Simulation summary

When perovskite CaTiO3 with 1 La for Ca and 1 Li for Ca in 8 formula units (lowest arrangement found, stress-free, space group Pm) is calculated with r2SCAN+rVV10 (remark: not checked against measurements), the share of O in the valence band edge is 0.95 and the share of Ti in the conduction band edge is 0.95.

When an N atom (bonded to 2 H and C, and to Si of the surface; donating an H bond to N) of intact adsorbed aniline on a-Si<sub>3</sub>N<sub>4</sub> with 4.3 F/nm² and 4.3 NH/nm² (surface coverage 0.86 nm⁻²) is calculated with HSE06 ΔSCF on r2SCAN+rVV10 geometries (remark: its lab check passed, but had no case like this; one small patch, and a learned potential made the glass; the surface is metastable, as it has a lower form), the core-level N 1s binding energy (from the vacuum level of the adsorbate-free surface, calibrated to one measured line) is 405.62 eV and the core-level N 1s binding-energy shift (relative to the substrate's own line) is 2.71 eV.

We ran RPBE//r2SCAN+rVV10 on the reaction N-AlEt2* + NH2 → N-AlEt(CH2CH2)* + NH3 (hydrogen abstraction by a radical; following N-H* + AlEt3 → N-AlEt2* + C2H6; the grafted Al is bonded to one N and one NH2 of the surface) on (10-10) surface of AlN with one NH<sub>2</sub> group on each outermost aluminum atom and one hydrogen atom on each outermost nitrogen atom (cell area 0.93 nm²) (remark: not checked against measurements; no other adsorption site was searched) and found that its adsorption energy before reaction (negative if bound) is 0.03 eV.

We ran r2SCAN+rVV10 on a T-phase (P4mm) PbZr<sub>0.5</sub>Ti<sub>0.5</sub>O<sub>3</sub> (001) layer between two grounded Cu (001) contacts (16 cation planes thick, ending in (Zr,Ti)O2 below and PbO above, ordered alloy, fcc Cu strained to fit the film, single domain, polarized toward the top interface, at the interface that the polarization points away from) (remark: not checked against measurements) and found that its areal density of contacts from the film's O to the electrode's Cu is 12.6 per nm², its shortest length of contacts from the film's O to the electrode's Cu is 1.95 Å, its mean length of contacts from the film's O to the electrode's Cu is 1.95 Å, its areal density of contacts from the film's Zr to the electrode's Cu is 15.7 per nm², its shortest length of contacts from the film's Zr to the electrode's Cu is 2.74 Å and its mean length of contacts from the film's Zr to the electrode's Cu is 3.16 Å.

We ran PBEsol on HSE06 geometries on a substitutional Rh impurity at the Hf site (Rh<sub>Hf</sub>) in ordered Hf<sub>0.5</sub>Zr<sub>0.5</sub>O<sub>2</sub> [#7] (polar orthorhombic phase, Hf and Zr in alternate (001) planes, charge +1, spin 1, about C1 symmetry, nucleus: Zr with 7 O at 2.03 to 2.33 Å, 3.4 Å from the atom with the most spin) (remark: hardly checked against measurements for such a metal; the isotropic part lacks core polarization) and found that its axial ⁹¹Zr hyperfine coupling b (A∥ = a + 2b) is -0.83 MHz.

When the band of the antisymmetric Hf-O stretch of O bonded to three Hf (mixed with the Hf-O stretch of O bonded to two Hf; the 3rd highest in wavenumber of 3 such; one mode per cell) at the reacting site after the step O-H* + (O)2HfCl2* → (O)3HfCl* + HCl (earlier: HfCl4 binds at O-H and loses Cl as HCl, then the grafted group loses Cl as HCl to another O-H; one surface proton had also moved) on hydroxylated monoclinic HfO<sub>2</sub>(001) slab carrying 7.6 bridging OH groups per square nanometer (1.1 nm² surface cell) is calculated with r2SCAN+rVV10 (remark: the product may have lower forms), the mean length of the stretching bonds is 2.062 Å, the Cartesian force constant between the bond's two atoms (along the bond) is 9.1 eV/Å² and the share of the named motion in the band is 68 %.

When an In atom (with a share of the trapped electrons; neighbours O at 2.13, 2.16 and 2.18 Å; nearest metal Zn at 2.53 Å; 2.2 Å from the defect) at an O vacancy holding one H (charge -1; as H on metal; the missing O was bonded to 2 In and 2 Zn; nearest metals Zn at 2.1 Å, In at 2.2 Å, In at 2.3 Å, Zn at 2.8 Å and Zn at 3.0 Å) in a-In-Zn-O (cation ratio In:Zn = 1:3) is calculated with r2SCAN (remark: such values missed their lab check, which had only other elements; a learned potential made the glass; it may ionize in a larger cell; metals trap two of the electrons, and in HSE06 such forms are almost never as stable as charge +1), the quadrupole coupling C_Q of ¹¹⁵In is -398 MHz and the field-gradient asymmetry η is 0.42.

When an F atom (bonded to C; F-C 1.32 Å; one of 3 alike) of intact adsorbed hexafluoroacetylacetone (enol) on pristine β-Ga<sub>2</sub>O<sub>3</sub>(010) (surface coverage 0.73 nm⁻²) is calculated with PBEsol ΔSCF on r2SCAN+rVV10 geometries (remark: its lab check passed, but had no case like this; the surface is metastable, as it has a lower form; at best metastable, as a reacted form is lower; a bond of the surface opens), the core-level F 1s binding energy (from the vacuum level of the adsorbate-free surface, calibrated to one measured line) is 694.40 eV.

We ran PBEsol on HSE06 geometries on the Si–O complex (Si<sub>Zr</sub>–O<sub>i</sub>) in monoclinic zirconium(IV) oxide [#14] (charge +1, spin 1/2, about C1 symmetry, nucleus: O with 3 Zr at 2.05 to 2.12 Å, 2.54 Å from the atom with the most spin) and found that its isotropic ¹⁷O hyperfine coupling a is -2.14 MHz, its axial ¹⁷O hyperfine coupling b (A∥ = a + 2b) is -4.29 MHz, its quadrupole coupling eQVzz/h of ¹⁷O is 2.00 MHz and its net spin on the atom (in its Voronoi cell) is 0.026 electrons.

When the protonolysis reaction SiH<sub>2</sub>Cl<sub>2</sub>(g) + CH<sub>3</sub>CH<sub>2</sub>OH(g) → SiHCl<sub>2</sub>OCH<sub>2</sub>CH<sub>3</sub>(g) + H<sub>2</sub>(g) is calculated with transition-state theory with Eckart tunneling on PBE0-D3(BJ)//ωB97X-D3(BJ) (remark: the same calculation in ωB97M-V missed its lab check on rates), the log10 of the rate constant in cm³ molecule⁻¹ s⁻¹ (100 °C, high-pressure limit) is -28.2, the log10 of the rate constant in cm³ molecule⁻¹ s⁻¹ (200 °C, high-pressure limit) is -25.5, the log10 of the rate constant in cm³ molecule⁻¹ s⁻¹ (300 °C, high-pressure limit) is -23.7 and the log10 of the rate constant in cm³ molecule⁻¹ s⁻¹ (400 °C, high-pressure limit) is -22.4.

When interstitial carbon at the coincidence interface of Al<sub>3</sub>Sc(111) and wurtzite AlN(000-1) with N termination (lowest-energy site, one solute atom per 1.16 nm², 4:13 surface unit cell match, twist angle 13.9°, AlN strain 3.2% and 3.2%) is calculated with r2SCAN (remark: an idealized interface, with no sites tried inside the AlN), the shortest C-Al distance from the solute is 2.00 Å, the shortest C-Sc distance from the solute is 2.24 Å, the Bader charge of the C solute is -3.16 e and the Voronoi volume of the C solute is 10.5 Å³.

When a surface N atom (bonded to H and 3 Ti, and to Zr of the adsorbate; 0.1 Å above the adsorbate-free surface's top heavy atom; one of 2 alike) beside the adsorbed product of the step N-H* + ZrCl4 → N-ZrCl3* + HCl on TiN(111) with a full NH adlayer extending the nitrogen sublattice (surface coverage 1.08 nm⁻²) is calculated with RPBE ΔSCF on r2SCAN+rVV10 geometries (remark: its lab check passed, but had no case like this; an idealized termination; the product may have lower forms), the core-level N 1s binding energy (from the Fermi level, calibrated to one measured line) is 396.97 eV and the core-level N 1s binding-energy shift (relative to the substrate's own line) is -0.25 eV.